Calculated properties

TaAs [#225] by PW91 (remark: doubtful: it includes the strain energy of another functional's geometry) → total energy with respect to the I41md structure 558.4 meV/atom
Ta₂HfSi₆ [#21] by PBEsol → mean density of states in a window of roughly ±0.2 eV centred on EF 0.211 states/eV per atom